crystal; functional; remark; transition-state energy relative to the adsorbed reactant [eV]
scission of surface-bound RuO(CH₂CHCH₂) into surface-bound RuO and CH₂CHCH₂ on Ru(0001); r2SCAN+rVV10//rev-vdW-DF2; the same calculation in rev-vdW-DF2 missed its lab check; 0.79